Calculated properties

At the LAK level, trigonal ordered Ga0.5Al0.5Sb0.75P0.25 [P3m1, trigonal] (remark: doubtful: it includes the strain energy of another functional's geometry) shows an alloy formation enthalpy from the P3m1 parent compounds GaAlP2 and GaAlSb2 of 67.19 meV/atom.